Crystal	Case	Functional	Remark	Vertical emission energy for radiative electron capture at charge state +3 [eV]	Vertical excitation energy from the defect level to the CBM, initial charge state +2 [eV]
m-HfO₂	phosphorus substitutional on oxygen, oxygen site having 3 hafnium neighbours, mean distance 2.08 Å, excess of spin-up over spin-down worth 0 μB at charge +3 and 1 μB at charge +2, charge +3 relaxed to a metastable form	HSE	it has rearranged away from the named sites; one charge is never the lowest (negative U); such energies were too low in their lab check	1.19	4.76